sulvanite-type copper vanadium telluride
functional: HSE06
highest principal lattice thermal conductivity at room temperature from the Peierls–Boltzmann equation with the HSE06 hybrid functional: 5.28 W/mK

Al₂GeS (I-42d, No. 122)
functional: r2SCANh
theoretical electronic band gap: 1.9 eV